Calculated properties

amorphous In-Zn mixed oxide with a molar In-to-Zn ratio of 1:2, O atom (neighbours Zn at 1.97 Å (which has 4 O), Zn at 1.99 Å (4 O), Zn at 2.09 Å (4 O), In at 2.16 Å (5 O)), defect-free quenched configuration #4, spectral broadening 1 eV, measured ZnO peak used as the energy calibration standard; r²SCAN with half a core hole (remark: such values missed their lab check; a learned potential made the glass); rising-edge energy at 0.25 Mb in the O K-edge absorption spectrum 531.31 eV; E_centroid (O K-edge XAS, 528–548 eV) 538.56 eV; energy of the 1st of 2 peaks in the oxygen K-edge X-ray absorption spectrum 534.9 eV; O K-edge absorption peak energy (2nd of 2 peaks) 537.7 eV
amorphous Ga-Zn oxide (Ga:Zn = 2:1), O atom (neighbours Ga at 1.88 Å (which has 4 O), Ga at 1.91 Å (4 O), Zn at 1.93 Å (3 O); 2.98 Å from the defect) at an O vacancy (charge +2; the missing O was bonded to 2 Ga and 1 Zn; nearest metals Zn at 2.6 Å, Zn at 3.0 Å, Ga at 3.1 Å, Ga at 3.2 Å and Ga at 3.6 Å), 1 eV broadening, energy scale calibrated to ZnO's measured peak; LAK with a full core hole on r²SCAN geometries (remark: such values missed their lab check; a learned potential made the glass); rising-edge energy at 0.25 Mb in the O K-edge absorption spectrum 532.54 eV; E_centroid (O K-edge XAS, 528–548 eV) 538.40 eV; energy of the 1st of 3 peaks in the oxygen K-edge X-ray absorption spectrum 533.6 eV; O K-edge absorption peak energy (2nd of 3 peaks) 537.4 eV; hν at O K-edge XAS peak 3 of 3 542.2 eV
amorphous Ga-Zn mixed oxide with a molar Ga-to-Zn ratio of 1:1, O atom (neighbours Ga at 1.83 Å (which has 4 O), Ga at 1.88 Å (4 O), Zn at 1.97 Å (5 O)), defect-free quenched configuration #7, spectral broadening 1 eV, measured ZnO peak used as the energy calibration standard; r²SCAN with a full core hole (remark: such values missed their lab check; a learned potential made the glass); rising-edge energy at 0.25 Mb in the O K-edge absorption spectrum 532.63 eV; E_centroid (O K-edge XAS, 528–548 eV) 538.79 eV; energy of the 1st of 3 peaks in the oxygen K-edge X-ray absorption spectrum 534.7 eV; O K-edge absorption peak energy (2nd of 3 peaks) 538.3 eV; hν at O K-edge XAS peak 3 of 3 546.4 eV
amorphous In-Ga oxide (In:Ga = 1:5), O atom (neighbours Ga at 1.86 Å (which has 4 O), Ga at 1.89 Å (4 O), Ga at 1.95 Å (5 O)), defect-free, quenched sample 7, 1 eV broadening, energy scale calibrated to ZnO's measured peak; r²SCAN with half a core hole (remark: such values missed their lab check; a learned potential made the glass); rising-edge energy at 0.25 Mb in the O K-edge absorption spectrum 533.18 eV; E_centroid (O K-edge XAS, 528–548 eV) 539.19 eV; energy of the 1st of 3 peaks in the oxygen K-edge X-ray absorption spectrum 536.0 eV; O K-edge absorption peak energy (2nd of 3 peaks) 540.0 eV; hν at O K-edge XAS peak 3 of 3 544.8 eV